compound & space group & method & calculated E$_g$ (direct) [eV] & measured \\
\hline
ScAlN$_2$ & P$\bar{4}$m2 & GW (G0W0 from PBE) & 4.203 & - \\
2H-SnS2 & P-3m1 & r2SCAN+rVV10 & 2.231 & smallest direct gap = 2.88 eV (CdI2 type, single crystal, forbidden direct transitions, optical absorption) \\